Computed values

Hf/MgO(100) (single adatom, bare surface)
functional: transition-state theory on r2SCAN+rVV10
remark: this method missed its lab check on barriers; assumes that the spin changes freely along the path
surface-diffusion hop rate per path, lowest-barrier direction, 25 °C: 0.0084 s⁻¹
surface-diffusion hop rate per path, lowest-barrier direction, 100 °C: 6.2 s⁻¹
surface-diffusion hop rate per path, lowest-barrier direction, 250 °C: 12000 s⁻¹
surface-diffusion hop rate per path, lowest-barrier direction, 400 °C: 750000 s⁻¹

Y/GaN(10-10) (single adatom, bare surface)
functional: transition-state theory on r2SCAN+rVV10
remark: this method missed its lab check on barriers; the adatom is metastable, as it's lower once it enters or rearranges the surface
per-path rate constant for hopping in the direction with the second-lowest barrier at 25 °C: 1e-36 s⁻¹
per-path rate constant for hopping in the direction with the second-lowest barrier at 100 °C: 6.8e-27 s⁻¹
per-path rate constant for hopping in the direction with the second-lowest barrier at 250 °C: 1.1e-15 s⁻¹
per-path rate constant for hopping in the direction with the second-lowest barrier at 400 °C: 1.7e-09 s⁻¹

reaction Ir(EtCp)(cod)* + O* → Ir(cod)* + cyclo[C(CH2CH3)(O)CHCHCHCH]* on Ir(100), cod: 1,5-cyclooctadiene
functional: RPBE//rev-vdW-DF2
remark: the path may rise further; only an estimate, as no saddle converged
activation energy relative to the separately adsorbed reactants: 0.63 eV

restructured fluorinated hexagonal La2O3(0001) bearing F, with 6.7 HF nm⁻² adsorbed, reaction HF(g) → HF(surface, split or whole), surface unit cell of 1.20 nm²
functional: RPBE//r2SCAN+rVV10
remark: not checked against measurements; a rebuilt layer, which a real surface needn't reach
mean reaction energy between zero coverage and this coverage: -1.13 eV
interval-averaged reaction energy (coverage from 5.0/nm² to the current coverage): -1.34 eV

iridium oxide IrO2 in P42/mnm, one N atom captured by the O monovacancy, nitrogen with 3 Ir and 1 O in its coordination shell
functional: RPBE on rescaled r2SCAN geometries
remark: not checked against measurements
vacancy trapping energy of interstitial nitrogen neglecting zero-point energy (positive when trapping is favorable): 5.30 eV
Eb(N–vacancy) for interstitial N (positive = bound, incl. r²SCAN ZPE): 5.31 eV

otherwise clean GaAs(001)-β2(2×4), reaction C2H5* + H* → C2H6(g) (recombinative desorption) at a threefold atom at the trench's edge and the dimer atom that it bears (Ga-C2H5 and As-H), 2.55 nm² cell
functional: ωB97M-V//r2SCAN+rVV10
remark: not checked against measurements; the surface rearranged as it relaxed
reaction energy including product desorption: 0.20 eV
ΔE(ads. products), pre-desorption reaction energy: -0.17 eV
product desorption energy: 0.37 eV

OH⁻ cleavage of Si-O in Si(C6H5)(OH)2-OSiH3(aq), a cluster model of a low-κ film or a silane monolayer, microsolvated by 3 extra waters, 1 mol/L etchant, associative route
functional: B3LYP-D4/C-PCM
remark: this method missed its lab check
free energy rise between the two structures that determine the ωB97M-V barrier (25 °C): 57.8 kJ/mol

hafnium nitride HfN in Fm-3m, Os diffusing by the vacancy mechanism, substitutional on the N site, paired with V_N
functional: r2SCAN
osmium Bader net charge in the minimum-energy state: -2.26 e
μ(Os) in the lowest-energy state: 0 μ_B
ground-state relaxation volume: 18.2 Å³
d_min(Os-Hf) in the lowest-energy configuration: 2.41 Å

aqueous [Ce(HPO4)(H2PO4)(H2O)4], distorted pentagonal bipyramidal, doublet, ligand bound by 3 phosphoryl O, protonated at phosphoryl O ×3; ligand, in any protonation state: phosphate
functional: B3LYP-D4/C-PCM with no outer waters
bond length r(O-H) at the H bearing the most positive charge: 0.971 Å
ZPE: 419.6 kJ/mol
coordination number of Ce: 7

wurtzite ZnO with Co on 25% of the cation sites, stress-free, one quasi-random Zn36Co12O48 cell
functional: r2SCAN+rVV10
remark: an electronic state is unsure
mean Bader net atomic charge on zinc: 1.29 e
mean Bader net atomic charge on cobalt: 1.28 e
mean Bader net atomic charge on oxygen: -1.29 e

an extra Ni atom in amorphous GeO2, charge +2, mean over cells
functional: HSE06 on r2SCAN geometries
remark: not checked against measurements; a learned potential made the glass
activation barrier for moving 10 Å from the ground-state site: 1.58 eV

elementary step SiH3N(CH3)2* → SiH2N(CH3)2* + H* on the EtCp-precovered (3.4 per nm²) Si-terminated CoSi2(111) surface, 1.49 nm² surface supercell
functional: RPBE//rev-vdW-DF2
remark: the layer has a lower arrangement that the search missed; the barrier may be too high, as the path starts above the reactants' lowest state; the clean surface was searched harder than the layer; it binds differently on the clean surface; the clean surface's cell may differ in width; the clean surface's value is doubtful
transition-state energy relative to that on the clean surface, both referenced to the gas phase: 2.77 eV